First-principles data

At the PBE0-D3(BJ) level, gaseous SbH2(NCO) shows a dipole moment of 3.24 D, a highest occupied molecular orbital (HOMO) energy of -7.66 eV, a theoretical ε_LUMO − ε_HOMO of 6.11 eV, a zero-point energy (ZPE) of 70.3 kJ mol⁻¹, a standard-state entropy at 298 K of 319 J/(mol K) and a harmonic frequency of the mode with the highest IR intensity of 2343 cm^-1.
At the ωB97M-V//ωB97X-D3(BJ) level, the gas-phase ion-pair formation e⁻ + ZrOI2 → ZrOI⁺ + I⁻ + e⁻ (remark: not checked against measurements) shows a minimum energy thermochemically required for the reaction at 0 K of 7.72 eV.
At the HSE06 on r²SCAN+rVV10 geometries level, a t-ZrO2 (110) slab in vacuum (P42/nmc, 6 cation layers) (indexed on a 3.6 × 3.6 × 5.2 Å cell, bare) (remark: this method missed its lab check; it may have no barrier to the lower form; only metastable; the k-mesh can miss a band edge) shows an IP (bulk VBM, average of both sides) of 8.84 eV.
At the r²SCAN-D4//ωB97X-D3(BJ) level, the gas-phase dissociative electron attachment e⁻ + PO(OMe) → P(OMe)⁻ + O (remark: not checked against measurements) shows a minimum energy thermochemically required for the reaction at 0 K of 6.39 eV.
According to r²SCAN+rVV10, a Br atom (in BrSi; bonded to Si) of reacted SiBr4 (split into BrSi (on Rh) and 3 × Br (on Rh)) on bare Rh(111) (coverage 1.01 per nm²) (remark: other products may be lower) has a bromine–silicon bond length of 2.20 angstrom and a z − z(top heavy atom of the adsorbate-free surface) of 3.9 angstrom.
At the r²SCAN+rVV10 level, the etch step *GaF2 + *N + HF(g) + HF(g) → *GaF2-F + *N-H + HF(g) (HF splitting its H-F bond over GaF2 and N, with a second HF as the proton's relay) on GaN(0001), with three F for every four top Ga atoms (1.05 nm² cell) (remark: not checked against measurements; other bonds change too; the polar slab has an unscreened field; the product isn't quite the equation's) shows a ΔE (separated reactants → separated products) of -0.72 eV, a reaction energy from the separated reactants to the adsorbed products, before desorption of -1.11 eV and a desorption energy (E_des) of the gas-phase product of 0.39 eV.
According to PBEsol (partly with r²SCAN force constants) + T-matrix and Boltzmann transport, Zn on Cd's site in zinc-blende CdTe in F-43m (neutral, 1e20 defects/cm³, 300 K, relaxation-time approximation) (remark: the same calculation in r2SCAN missed its lab check; a lower structure may have been missed; this charge state may not be the stable one) has a vibrational frequency below which modes carry 50% of the phonon heat flux of 0.70 THz and a phonon MFP Λ at κ_cum/κ_L = 50% of 180 nm.
According to DLPNO-CCSD(T)/CBS//B3LYP-D4 plus ωB97M-V/SMD solvation, the combined attack of HF and H3O⁺ on a SiF3-OSi(OH)3 cluster representing SiO2 with Si–O bond rupture in aqueous medium (3 further explicit waters, etchant at 1 mol/L, its parts already together, associative path) (remark: this method missed its lab check) has a Gibbs energy of activation at 25 °C taken as the largest increase from the reactants or any preceding minimum of 50.3 kJ mol⁻¹ and a per-bond log10 TST rate (rate in s⁻¹) for 1 M preassociated etchant at T = 25 °C of 4.0.